Computed values

| formula | symmetry | method | remark | theoretical energy gap [eV] | observed |
|---|---|---|---|---|---|
| Ga2 In1 N1 O3 | No. 160 | an optimally tuned hybrid with spin-orbit coupling | - | 3.08 | - |
| double perovskite Ca₂MgWO₆ | - | hybrid DFT (HSE06) | - | 4.94 | - |
| HoInO3 | Pnma | hybrid DFT (HSE06) | 4f levels left out | 4.23 | - |
| CaMnGeO4 | Pnma | r²SCAN+U | - | 2.37 | - |
| GaAl7N8 | Cm | hybrid DFT (HSE06) | - | 5.23 | - |
| CaMgAuI5 | C2/m | r²SCANh | - | 3.75 | - |
| Co1 Pr2 Ru3 Si4 | No. 115 | DFT (r2SCAN) | 4f levels left out | 0.00 | - |
| Nb4 Ti4 Tl3 W4 | No. 139 | DFT (r2SCAN) | - | 0.00 | - |
| Cu1 Ga1 S1 Te1 | No. 9 | hybrid DFT (HSE06) | - | 1.65 | - |
| Gd3 N11 Si6 | No. 100 | r²SCAN+rVV10 | - | 2.90 | - |
| hexagonal α-Al₂S₃ | - | r²SCAN+rVV10 | - | 3.32 | band gap = 4.1 eV |
| Ni1 Si1 Sr1 | No. 198 | DFT (r2SCAN) | - | 0.00 | - |
| Ca2Y2O5 | Cmcm | PBE0 | - | 5.84 | - |
| Na1 O6 Si1 Sr1 Ta1 | No. 216 | DD-r²SCANH with spin-orbit coupling | - | 5.84 | - |
| O4 Pd1 Ru1 | No. 65 | DFT (r2SCAN) | - | 0.00 | - |
| ordered TaFeRuGa₀.₆Al₀.₄ | No. 129 | hybrid DFT (HSE06) | - | 0.00 | - |
| Cd4 Ge1 Mg4 Se16 Zn7 | No. 82 | DFT (r2SCAN) | - | 0.66 | - |
| Al4 Cd3 Se15 Zn7 | No. 8 | hybrid DFT (HSE06) | - | 2.50 | - |
| N6 Sr1 Zr4 | No. 63 | hybrid DFT (HSE06) | - | 1.42 | - |
| Ir1 O4 Pb2 | No. 55 | hybrid DFT (HSE06) | - | 0.00 | - |
| RbBiO3 | C2/m | r²SCAN+rVV10 | - | 1.61 | - |
| ordered Mg₀.₅Zn₀.₅Te | No. 160 | hybrid DFT (HSE06) | - | 2.34 | - |
| F6 Li2 V1 | No. 12 | r²SCAN+rVV10 | - | 0.72 | - |
| Ba16 O40 Os1 Ti1 W6 | No. 1 | hybrid DFT (HSE06) | - | 2.04 | - |